Simulation summary

Within r2SCAN+D3(BJ), a free-standing 2D crystal of F1 I2 La1 (bilayer, one layer rotated by 180°, I directly above F) is found to have an electron affinity of 3.69 eV.